compound & space group & case & theory & remark & workfunction [eV] \\
\hline
NiSnBi & - & film, in (11-20) orientation,, approximately 8 Å thick, indexed in the ordered unit cell, with In on the outermost Sn sites & r2SCAN & - & 4.46 \\
monoclinic Sc6Zr2O & C2/m & (100) facet, film thickness 5.8 Å & r2SCAN & - & 3.35 \\
monoclinic W2CoNi & C2/m & (010) facet, film thickness 6.9 Å & HSE06 & doubtful & 3.95 \\
MoCo8 & I4/mmm & (001) surface, 5.2 Å film & BEEF-vdW & doubtful & 4.86 \\